{"formula": "atomic Br adsorbed on amorphous Al2O3 with 7.2 OH per nm²", "case": "coverage 0.90 per nm²", "xc": "r2SCAN+rVV10", "remark": "one small patch, and a learned potential made the glass; the surface is metastable, as it has a lower form", "shortest bond from adsorbate Br to surface O [Å]": 2.72, "shortest hydrogen bond (O-H···Br, from the surface's H to the acceptor) [Å]": 2.53}